bare (100)-oriented copper surface, Cl atom (bonded to 4 Cu of the surface) of reacted SiH2Cl2 (split into ClH2Si (on Cu) and Cl (on Cu)), surface concentration Γ = 0.99 nm⁻² | r2SCAN+rVV10 (remark: other products may be lower) | shortest bond length Cl-Cu (to the surface): 2.43 Å | longest bond length Cl-Cu (to the surface): 2.49 Å | height above the adsorbate-free surface's top heavy atom: 1.7 Å
w-aluminum nitride, Ta<sub>Al</sub>, charge +1, spin 1/2, about Cs symmetry, nucleus: Ta with 5 N at 1.96 to 2.78 Å, part of the defect and with the most spin | HSE06 (remark: transition-metal guests' couplings missed their lab check; the orbital term is left out, and may be large; the isotropic part lacks core polarization; in a test radical the isotropic part was over 25% off the all-electron value) | axial ¹⁸¹Ta hyperfine coupling b (A∥ = a + 2b): -61.2 MHz
reaction AlH3(N(CH3)3)* → AlH2(N(CH3)3)* + H* on Al-terminated RuAl(100) precovered with 2.5 (EtCp) per nm², in-plane cell area 1.61 nm² | r2SCAN+rVV10//rev-vdW-DF2 (remark: the same calculation in rev-vdW-DF2 missed its lab check on clean surfaces' barriers; the layer rearranges into a higher form than its reference, and a lower one may exist; the search may have missed a lower arrangement of the layer; any barrier to entering the layer is left out) | energy of the transition state relative to the gas-phase reactant: -0.39 eV
orthorhombic hafnia (space group Pca2<sub>1</sub>), Ta<sub>Hf</sub>-Sr<sub>Hf</sub> complex, charge -2, spin 1/2, about C1 symmetry, nucleus: Hf with 7 O at 1.95 to 2.28 Å, 3.96 Å from the atom with the most spin | HSE06 (remark: the electron may be partly the host's own) | net spin on the atom (in its Voronoi cell): 0.005 electrons | net d spin on the atom (in its PAW sphere): 0.005 electrons
intermediate of the gas-phase ligand exchange Sc(Me-amd)Cp2 + AlCl3 → Sc(Me-amd)CpCl + AlCpCl2, singlet, with both the old and the new bonds; Me-amd: N,N'-dimethylacetamidinate | ωB97M-V//ωB97X-D3(BJ) (remark: not checked against measurements) | enthalpy at 298 K relative to the separated reactants: -91.6 kJ/mol
bare (0001)-oriented cobalt surface, C atom (bonded to 2 H and C, and to 2 Co of the surface; one of 2 alike) of intact adsorbed C2H4, surface concentration Γ = 1.19 nm⁻² | PBEsol ΔSCF on r2SCAN+rVV10 geometries (remark: not checked against measurements) | core-level C 1s binding-energy shift (relative to C bonded to 2 H and C in gaseous C2H4, after adding the adsorbate-free surface's work function): -1.59 eV
CH<sub>3</sub>CH(CH<sub>3</sub>)OH* dissociation to CH<sub>3</sub>CH(CH<sub>2</sub>)OH* + H* on F/Ru(0001) with 11.8 F atoms/nm², in-plane cell area 1.02 nm² | optB88-vdW//rev-vdW-DF2 (remark: the same calculation in rev-vdW-DF2 missed its lab check on clean surfaces' barriers; the barrier may be too high, as the path starts above the reactants' lowest state) | activation barrier from the adsorbed reactant: 1.62 eV | energy of the transition state less that on the clean surface, both relative to the gas: 0.19 eV
H-covered Si(001)-2×1, band of the Ge-B stretch of BH2 bonded to two Ge (the lower in wavenumber of 2 such; one mode per cell) at the reacting site after the step BH3(g) + H* → BH2* + H2(g) (at a surface Ge atom next to Ge), 2.4 nm² cell | PBEsol (remark: the product may have lower forms) | harmonic wavenumber: 371 cm-1
amorphous In-Ga-Zn oxide (In:Ga:Zn = 1:1:2), O atom (neighbours Ga at 1.79 Å (which has 4 O), Zn at 1.97 Å (4 O), In at 2.06 Å (5 O); 2.7 Å from the defect) at an O vacancy (charge +2; the missing O was bonded to 2 Ga and 1 Zn; nearest metals Zn at 2.6 Å, Ga at 2.9 Å, Ga at 3.0 Å, Zn at 3.1 Å and Zn at 3.2 Å) | LAK ΔSCF on r2SCAN geometries (remark: not checked against measurements; a learned potential made the glass; includes a lasting rearrangement of the glass; without the cell's charged background, about 0.2 eV higher per unit of positive charge) | core-level O 1s binding-energy shift (relative to its element's mean in the defect-free film): 0.90 eV
antipolar orthorhombic HfO<sub>2</sub> (space group 61, Pbca) with Y occupying 12.5% of cation sites and compensating vacancies on 3.12% of O sites, dopant layers filling adjacent cation planes in turn along the polar phase's c axis, Hf<sub>28</sub>Y<sub>4</sub>O<sub>62</sub> periodic cell, no epitaxial constraint, relaxed lattice | HSE06 on r2SCAN+rVV10 geometries (remark: not checked against measurements) | calculated band gap (counting any defect levels): 5.65 eV
elementary step SiH<sub>3</sub>Cl* → SiH<sub>2</sub>Cl* + H* on the Ni/Si-terminated NiSi(111) surface precovered by 1.3 iPr-amd nm⁻², 1.54 nm² cell, iPr-amd: N,N'-diisopropylacetamidinate | harmonic transition-state theory on optB88-vdW//rev-vdW-DF2 (remark: the same calculation in rev-vdW-DF2 missed its lab check on clean surfaces' barriers; getting through the layer probably has a higher barrier; no saddle, as the path falls straight to the products) | log10 of the backward rate constant in s⁻¹ (300 °C, per site at unit coverages): 1.3 | log10 of the reaction probability per collision from the gas (300 °C, if the layer doesn't block it): -1.6
β-Si<sub>3</sub>N<sub>4</sub>(0001) with surface group densities of 6.0 nm⁻² for NH<sub>2</sub> and 6.0 nm⁻² for NH, etch step (*N)2(*NH)Hf(NH2) + HF(g) → (*N)2(*NH)HfF + NH3(g) (HF replacing NH2; Hf in place of the reacting Si atom; the site also has a dative bond to *NH), simulation cell of 1.50 nm² | HSE06-D3(BJ)//r2SCAN+rVV10 with a ωB97M-V cluster correction (remark: r2SCAN+rVV10 missed its lab check on barriers; a higher saddle may lie on the way; the saddle covers only a later part of the step; the saddle covers only part of the step; the saddle may be that of another motion) | reverse barrier (from the adsorbed products): 0.23 eV
CH<sub>3</sub>OH* dissociation to CH<sub>2</sub>OH* + H* on CO/Ir(211) with 9.1 CO species/nm², in-plane cell area 1.09 nm² | RPBE//rev-vdW-DF2 (remark: the reactant is unbound in this method, so this means little) | activation barrier from the adsorbed reactant: 1.17 eV
reaction Co(iPr-amd)2* → Co(iPr-amd)* + iPr-amd* on Co/Si-terminated CoSi(100) precovered with 5.1 Cl per nm², 1.56 nm² cell, iPr-amd: N,N'-diisopropylacetamidinate | harmonic transition-state theory on optB88-vdW//rev-vdW-DF2 (remark: the same calculation in rev-vdW-DF2 missed its lab check on clean surfaces' barriers; includes a transfer of charge that depends on the cell, and is probably overstated; the surface itself rearranges; the layer rearranges into a higher form than its reference, and a lower one may exist; a lower path may have been missed; no saddle was found on the path; may be too fast, as any rise to the separated fragments isn't counted) | log10 of the forward rate constant in s⁻¹ (200 °C): -7.1 | log10 of the forward rate constant in s⁻¹ (300 °C): -4.5 | log10 of the forward rate constant in s⁻¹ (400 °C): -2.7
amorphous In-Ga-Zn oxide (In:Ga:Zn = 3:1:1), Ga atom (bonded to 4 O; 3.51 Å from the defect) at interstitial H (charge -1; as H on metal; nearest metals In at 1.8 Å, In at 1.9 Å, In at 3.1 Å, In at 3.3 Å and Ga at 3.4 Å) | LAK on r2SCAN geometries (remark: such values missed their lab check; a learned potential made the glass; usually not the lowest form at this charge) | quadrupole coupling C_Q of ⁷¹Ga: 13.6 MHz
vacuum-separated Hf<sub>0.5</sub>Zr<sub>0.5</sub>O<sub>2</sub> (001) slab containing 6 cation planes and constructed from the non-centrosymmetric orthorhombic structure (space group Pca2_1), polarization along c, alternating Hf and Zr planes, 1×2 surface cell, 2 × (OH⁻ on +P, H⁺ on −P), 2 Ga on Hf sites and 1 O vacancy per 53 Å² cell, dopants in the surface cation layer on the −P side | one-shot HSE06 on r2SCAN+rVV10 orbitals and geometries (remark: not checked against measurements; includes a lasting rearrangement of the host; sensitive to the arrangement of H; the k-mesh can miss a band edge) | ionisation energy (polarization's positive face): 7.41 eV | ionisation energy (polarization's negative face): 6.43 eV | electron affinity (polarization's positive face): 2.63 eV | electron affinity (polarization's negative face): 1.65 eV | calculated band gap (counting any surface states): 4.78 eV